Computed values

Within ωB97X-D3(BJ), the reactant complex (RC) for Si(CH3)3(OCH3) + Si(OH)(OSiH3)3 → Si(OH)(CH3)3 + Si(OCH3)(OSiH3)3 in the gas phase (singlet; second reactant: a molecular model of a lone silanol; surface modeled: silica) is found to have a relative entropy at 298 K and 1 bar (vs. separated reactants) of -195.1 J/(mol K) and a sum of Hirshfeld charges on the atoms of the first reactant of 0.12 e.

the product complex of the gas-phase reaction Al(CH3CH(CH3)O)(CH3)2 + Si(OH)(NH2)3 → Al(OSi(NH2)3)(CH3)2 + CH3CH(CH3)OH (singlet; second reactant: a molecular model of a silanol on nitride; surface modeled: silicon nitride) was studied in ωB97X-D3(BJ), where its relative entropy at 298 K and 1 bar (vs. separated reactants) equals -216.3 J/(mol K) and its sum of Hirshfeld charges on the atoms of the first reactant equals 0.04 e.

the reactant complex of the gas-phase reaction WCl5 + Si(OH)(OSiH3)3 → W(OH)Cl4 + SiCl(OSiH3)3 (doublet; second reactant: a molecular model of a lone silanol; surface modeled: silica) was studied in ωB97X-D3(BJ), where its relative entropy at 298 K and 1 bar (vs. separated reactants) equals -197.0 J/(mol K), its sum of Hirshfeld charges on the atoms of the first reactant equals -0.10 e and its spin density summed over the first reactant's atoms equals 0.98.

the reactant complex of the gas-phase reaction MoH2Cp2 + HOSiH2OSiH2OH → MoH(OSiH2OSiH2OH)Cp2 + H2 (singlet; second reactant: a molecular model of a pair of neighbouring silanols; surface modeled: silica) was studied in ωB97X-D3(BJ), where its relative entropy at 298 K and 1 bar (vs. separated reactants) equals -184.5 J/(mol K) and its sum of Hirshfeld charges on the atoms of the first reactant equals 0.20 e.

the product-side complex on the gas-phase silylation pathway from Rh(CH2CHCH2)3 + SiH2Cl2 to Rh(CH2CHCH2)2(SiHCl2) + CH3CHCH2 (singlet) was studied in ωB97X-D3(BJ), where its relative entropy at 298 K and 1 bar (vs. separated reactants) equals -174.1 J/(mol K), its length of the extra carbon-silicon bond connecting the two reaction partners equals 2.75 Å, its C-Si Mayer bond order (extra bond between the reactants) equals 0.14 and its sum of Hirshfeld charges on the atoms of the first reactant equals 0.19 e.

the reactant complex of the gas-phase reaction Si(CH3)3(N(CH3)2) + Si(OH)3(Si(OH)3) → Si(CH3)3(Si(OH)3) + Si(OH)3(N(CH3)2) (singlet; second reactant: a molecular model of an oxygen vacancy, which is an Si-Si bond; surface modeled: silica) was studied in ωB97X-D3(BJ), where its relative entropy at 298 K and 1 bar (vs. separated reactants) equals -186.5 J/(mol K) and its sum of Hirshfeld charges on the atoms of the first reactant equals 0.13 e.

the product complex for the gas-phase ligand-exchange reaction VOCl3 + Zn(C2H5)2 → VO(C2H5)Cl2 + Zn(C2H5)Cl (singlet) was studied in ωB97X-D3(BJ), where its relative entropy at 298 K and 1 bar (vs. separated reactants) equals -162.1 J/(mol K) and its sum of Hirshfeld charges on the atoms of the first reactant equals -0.33 e.

the reactant complex of the gas-phase oxidative addition Ru(CH3)Cp(CO) + NH3 → RuH(CH3)(NH2)Cp(CO) (singlet) was studied in ωB97X-D3(BJ), where its relative entropy at 298 K and 1 bar (vs. separated reactants) equals -150.8 J/(mol K) and its sum of Hirshfeld charges on the atoms of the first reactant equals -0.23 e.

Within ωB97X-D3(BJ), the pre-reactive complex for gas-phase ligand exchange between CuCl and SiH2I2 to form CuI and SiH2ClI (singlet) is found to have a relative entropy at 298 K and 1 bar (vs. separated reactants) of -138.4 J/(mol K) and a sum of Hirshfeld charges on the atoms of the first reactant of -0.18 e.

the reactant complex (RC) of the protolysis SiHCl3(g) + N2H4(g) → SiHCl2NHNH2(g) + HCl(g) (singlet) was studied in ωB97X-D3(BJ), where its relative entropy at 298 K and 1 bar (vs. separated reactants) equals -166.4 J/(mol K) and its sum of Hirshfeld charges on the atoms of the first reactant equals -0.28 e.

Within ωB97X-D3(BJ), the reactant complex for gas-phase oxidative addition of CH4 to RhCl(PF3) to give RhH(CH3)Cl(PF3) (triplet) (remark: a structure keeps a stray imaginary mode) is found to have a relative entropy at 298 K and 1 bar (vs. separated reactants) of -88.4 J/(mol K), a sum of Hirshfeld charges on the atoms of the first reactant of -0.05 e and a spin density summed over the first reactant's atoms of 1.94.

the reactant complex of the gas-phase ligand exchange Ni(CH2CHCH2)Cp + AlCl3 → Ni(CH2CHCH2)Cl + AlCpCl2 (singlet) was studied in ωB97X-D3(BJ) (remark: spin-contaminated), where its relative entropy at 298 K and 1 bar (vs. separated reactants) equals -169.9 J/(mol K), its length of the extra carbon-aluminum bond connecting the two reaction partners equals 1.98 Å, its C-Al Mayer bond order (extra bond between the reactants) equals 0.87, its sum of Hirshfeld charges on the atoms of the first reactant equals 0.24 e and its magnitude of the net spin population on the first reactant's atoms equals 0.01.

Within ωB97X-D3(BJ), the reactant complex of the gas-phase reaction Ru(tmm)(CO)2 + C6H5OH → RuH(OC6H5)(tmm)(CO)2 (singlet; second reactant: a molecular model of a phenolic hydroxyl; surface modeled: an oxidised carbon mask, or a resist; tmm: trimethylenemethane) is found to have a relative entropy at 298 K and 1 bar (vs. separated reactants) of -181.7 J/(mol K), a Ru···C separation in the shorter of the additional bonds joining the reactants of 2.45 Å, a Ru-C Mayer bond index for the shorter of the additional bonds between the reactant fragments of 0.29, a d(Ru–C) of the longer extra bond linking the two reactants of 2.50 Å, a Ru–C Mayer bond order (longer extra bond linking the reactants) of 0.25 and a sum of Hirshfeld charges on the atoms of the first reactant of -0.09 e.

Within ωB97X-D3(BJ), the pre-reactive complex for gas-phase ligand exchange between SnCl2 and AlH3 to form SnHCl and AlH2Cl (singlet) is found to have a relative entropy at 298 K and 1 bar (vs. separated reactants) of -132.4 J/(mol K), a length of the extra tin-aluminum bond connecting the two reaction partners of 2.73 Å, a Sn-Al Mayer bond order (extra bond between the reactants) of 0.52 and a sum of Hirshfeld charges on the atoms of the first reactant of 0.00 e.

Within ωB97X-D3(BJ), the pre-reactive complex in the gas-phase reaction of PtCl2(CO)2 with CH3CH(CH3)OH forming Pt(CH3CH(CH3)O)Cl(CO)2 and HCl (singlet) is found to have a relative entropy at 298 K and 1 bar (vs. separated reactants) of -155.2 J/(mol K) and a sum of Hirshfeld charges on the atoms of the first reactant of 0.01 e.

the reactant complex of the gas-phase reaction HfCp2Cl2 + SiH3OH → Hf(OSiH3)CpCl2 + CpH (singlet; second reactant: a molecular model of a lone silanol, in its smallest model; surface modeled: silica) was studied in ωB97X-D3(BJ), where its relative entropy at 298 K and 1 bar (vs. separated reactants) equals -150.5 J/(mol K) and its sum of Hirshfeld charges on the atoms of the first reactant equals 0.06 e.